DFT results

* CaLa₃Rh₄Sn₈ (Cm): r2SCAN meta-GGA mean nearest-neighbour (NN) distance of calcium for a coordination number of 13 3.430 Å, mean nearest-neighbour (NN) distance of lanthanum for a coordination number of 13 3.444 Å
* scheelite-type CsO₄Tc (100) (I4₁/a), film thickness 9.0 Å: HSE06 hybrid DFT surface energy γ 0.19 J/m^2
* In₄LiMgSr₆ (C2/m): HSE03 electronic DOS in a window of about ±0.4 eV centered on the Fermi energy 0.638 states/eV per atom, formation energy referenced to the Cmmm phases of Sr₃MgIn₂ and Sr₃LiIn₂ -0.773 meV/atom
* AuInZr (P6₃/mmc): HSE06 hybrid DFT theoretical electronic band gap 0.00 eV
* CsHgBiF6 (P312), (11-20) surface, 12.5 Å film: HSE12+SOC theoretical smallest valence-to-conduction band gap at the same k-point 5.463 eV
* Co₄Ni₂Pt (R3m): DFT (PBEsol) total magnetic moment per atom 1.20 μB per atom
* CuSbTe (Pnma): MACE-MPA-0 (machine-learned potential) frequency of the lowest Γ-point optical mode (negative values denote imaginary frequencies) 29.19 cm⁻¹
* Ag₂GeMgSe₄ (100) (I4̄), film thickness 14.8 Å: DFT (PBEsol) surface energy γ 0.47 J/m^2
* LaNbMnGe2 (I-4m2): PET-OMat-S (machine-learned potential) bulk elastic modulus 85 GPa
* Ca4SnP (P4/mmm), neutral P vacancy, 24-atom cell: r2SCAN meta-GGA mean radial displacement of the defect's first coordination shell (positive outward) 0.081 Å, largest host-atom relaxation distance 0.083 Å
* In₂Te (0001) (P3̄m1), film thickness 16.6 Å: DFT-LDA work function 4.16 eV
* ordered In₀.₅Al₀.₅As₀.₅Sb₀.₅ (112̄0) (P3m1), film thickness 8.6 Å: r2SCAN meta-GGA theoretical electronic band gap 1.41 eV